{"compound": "rhombohedral lanthanum gallium oxide", "space_group": "R-3c, No. 167", "system": "temperature: 300", "method": "DFT-r2SCAN", "four-phonon scattering rate of heat-carrying phonons normalized to their total rate at 300 K (Boltzmann equation, r2SCAN functional) [%]": 18, "Λ at κ_cum/κL = 0.5 (r2SCAN phonon BTE, 300 K) [nm]": 2.8}
{"compound": "ZrBrCl", "space_group": "P-6m2", "system": "temperature: 300", "method": "r2SCAN+rVV10", "four-phonon scattering rate of heat-carrying phonons normalized to their total rate at 300 K (Boltzmann equation, r2SCAN functional) [%]": 4, "Λ at κ_cum/κL = 0.5 (r2SCAN phonon BTE, 300 K) [nm]": 60.7}
{"compound": "RaHfN2", "space_group": "P4/nmm", "system": "temperature: 300", "method": "DFT-r2SCAN", "four-phonon scattering rate of heat-carrying phonons normalized to their total rate at 300 K (Boltzmann equation, r2SCAN functional) [%]": 7, "Λ at κ_cum/κL = 0.5 (r2SCAN phonon BTE, 300 K) [nm]": 17.3}
{"compound": "tetragonal rutile tin(IV) oxide", "system": "temperature: 300", "method": "DFT-r2SCAN", "four-phonon scattering rate of heat-carrying phonons normalized to their total rate at 300 K (Boltzmann equation, r2SCAN functional) [%]": 4, "Λ at κ_cum/κL = 0.5 (r2SCAN phonon BTE, 300 K) [nm]": 80.2}